Simulation summary

(110) orthorhombic Au$_{4}$Pd$_{3}$La$_{2}$ surface (Cmcm)
functional: DFT (r2SCAN)
surface energy γ: 1.2 J m⁻²

(10-10) hexagonal GaTi$_{6}$Si surface (P-6m2)
functional: DFT (r2SCAN)
surface energy γ: 2.1 J m⁻²

(301) tetragonal ReHf$_{2}$B$_{2}$ surface (P4/mbm)
functional: DFT (r2SCAN)
surface energy γ: 3.4 J m⁻²

Ti5Si3C (P63/mcm), (11-22) surface
functional: DFT-PBEsol
surface energy γ: 2.4 J m⁻²

KRhSn (P4/nmm), (001) surface
functional: DFT (r2SCAN)
surface energy γ: 0.1 J m⁻²

(103) tetragonal AlZr$_{2}$ surface (I4/mcm)
functional: DFT (r2SCAN)
surface energy γ: 1.9 J m⁻²

Sc5Ge4 (Pnma), (100) surface
functional: DFT (r2SCAN)
surface energy γ: 1.4 J m⁻²

(111) cubic GaW$_{31}$ surface (Fm-3m)
functional: DFT (r2SCAN)
surface energy γ: 3.6 J m⁻²

(20-3) monoclinic Mo$_{2}$Nb$_{6}$Hf surface (C2/m)
functional: DFT (r2SCAN)
surface energy γ: 2.5 J m⁻²

(101) tetragonal GaCd$_{2}$CuTe$_{4}$ surface (I-4)
functional: r2SCAN+rVV10
surface energy γ: 0.6 J m⁻²

(210) tetragonal Fe$_{8}$Mn surface (I4/mmm)
functional: DFT (r2SCAN)
surface energy γ: 2.5 J m⁻²

(10-1) monoclinic Ge$_{5}$Se$_{7}$ surface (C2/m)
functional: r2SCAN+rVV10
surface energy γ: 0.2 J m⁻²